{"formula": "Mg2CaSb2", "sg": "Fdd2", "xc": "r2SCAN+rVV10", "bulk modulus [GPa]": 34}
{"formula": "Ga3Ir2Ru2Hf", "sg": "R3m", "xc": "r2SCAN+rVV10", "bulk modulus [GPa]": 241}
{"formula": "ScYLi2Se2S2", "sg": "R-3m", "xc": "r2SCAN", "bulk modulus [GPa]": 50}
{"formula": "MoSi2-type Al2Os", "xc": "r2SCAN", "bulk modulus [GPa]": 206}
{"formula": "Hg2TeI2", "sg": "P212121", "xc": "r2SCAN+rVV10", "bulk modulus [GPa]": 11}
{"formula": "Cu2SiS3", "sg": "Imm2", "xc": "r2SCAN", "bulk modulus [GPa]": 89}
{"formula": "V4PdO9", "sg": "P4/n", "xc": "r2SCAN+U", "bulk modulus [GPa]": 148}
{"formula": "Sc4AsSe3", "sg": "R-3m", "xc": "r2SCAN", "bulk modulus [GPa]": 87}
{"formula": "Ni6ErSi4", "sg": "P-6m2", "xc": "r2SCAN", "bulk modulus [GPa]": 189}
{"formula": "Bi2TeSe2", "sg": "R3m", "xc": "r2SCAN", "bulk modulus [GPa]": 22}
{"formula": "Be3AgCu5V", "sg": "P4mm", "xc": "r2SCAN", "bulk modulus [GPa]": 144}
{"formula": "CoMn3TaSc", "sg": "P213", "xc": "r2SCAN", "bulk modulus [GPa]": 127}
{"formula": "CuAsTeSe", "sg": "P21/m", "xc": "r2SCAN", "bulk modulus [GPa]": 28}
{"formula": "ordered CaSn0.5Si0.5O2I0.5Br0.5", "sg": "P-1", "xc": "r2SCAN+rVV10", "bulk modulus [GPa]": 34}
{"formula": "PtIrBa4", "sg": "R-3m", "xc": "r2SCAN", "bulk modulus [GPa]": 13}
{"formula": "Ni5O8", "sg": "P63mc", "xc": "r2SCAN+U", "bulk modulus [GPa]": 178}
{"formula": "AlGaLaN3", "sg": "Cc", "xc": "r2SCAN", "bulk modulus [GPa]": 155}
{"formula": "WBeSiC2", "sg": "P3m1", "xc": "r2SCAN", "bulk modulus [GPa]": 208}
{"formula": "FeNaKGeO4", "sg": "I-4", "xc": "r2SCAN+U", "bulk modulus [GPa]": 70}
{"formula": "Mo4GaO6", "sg": "P4/mbm", "xc": "r2SCAN", "bulk modulus [GPa]": 164}
{"formula": "ordered BeSe0.8S0.2", "sg": "P3m1", "xc": "r2SCAN+rVV10", "bulk modulus [GPa]": 84}
{"formula": "MoNaO2", "sg": "R-3m", "xc": "r2SCAN+U", "bulk modulus [GPa]": 107}
{"formula": "Ca2CuNi2V3O12", "sg": "C2/c", "xc": "r2SCAN+U", "bulk modulus [GPa]": 107}
{"formula": "Cs2RbGaOS2", "sg": "P21/c", "xc": "r2SCAN", "bulk modulus [GPa]": 21}